{"compound": "InZn2NS2", "space_group": "Cmc21", "system": "temperature: 300", "method": "r2SCAN+rVV10", "lattice thermal conductivity along c at 300 K by the Boltzmann equation in r2SCAN [W/(m K)]": 15.77}
{"compound": "VCuAg2O4", "space_group": "P1", "method": "r2SCAN+rVV10", "bulk modulus [GPa]": 91}
{"compound": "BeThSbN", "space_group": "P4/nmm", "method": "DFT (r2SCAN)", "formation energy [eV per atom]": -1.09}
{"compound": "Bi8Sn2CuCo9Zr10", "space_group": "P-4", "method": "DFT (r2SCAN)", "magnetic moment [μB per atom]": 0.00}
{"compound": "ThLa4Po5", "space_group": "I4/m", "method": "DFT (r2SCAN)", "shear modulus [GPa]": 17, "Young's modulus [GPa]": 47}
{"compound": "rutile HfO2", "space_group": "P42/mnm", "method": "r2SCAN, Reuss's bound at 300 K", "Reuss bulk modulus at 300 K by r2SCAN [GPa]": 219.1, "measured": "HfO2 (PbCl2 type, Pnma): bulk modulus 340 GPa"}
{"compound": "In2Cu2TeS3", "space_group": "C2", "method": "r2SCAN with independent particles and HSE06's gap, where absorption reaches 1 per μm", "photon energy at which absorption reaches 1 per μm [eV]": 1.11}
{"compound": "AcHO", "space_group": "Pnma", "method": "DFT (r2SCAN)", "theoretical band gap [eV]": 4.04}